Computed values

Calculations on vacancy-mediated Pd diffusion in hexagonal osmium (P63/mmc) (on Os's site, paired with a vacancy of Os) with optB86b-vdW on r²SCAN geometries (remark: not checked against measurements) yield a migration barrier (within the (001) plane) of 3.06 eV, a upper bound on the migration barrier (in all three dimensions) of 3.22 eV, a top of the highest hop in which the guest moves (above the lowest guest-vacancy pair) of 2.09 eV and a solute-vacancy binding energy (positive if they attract) of 0.35 eV. With r²SCAN+rVV10//rev-vdW-DF2, we obtain for the dissociation of adsorbed SiH3Cl into adsorbed SiH3 and Cl on the I-covered, Si-terminated NbSi2(10-12) surface (5.2 I nm⁻²) (1.53 nm² cell) (remark: the same calculation in rev-vdW-DF2 missed its lab check on clean surfaces' barriers; the layer rearranges into a higher form than its reference, and a lower one may exist; an adsorbed state may be short-lived; the saddle has no imaginary mode on a rigid slab; the surface itself rearranges) a reverse activation barrier from the separately adsorbed products of 1.06 eV.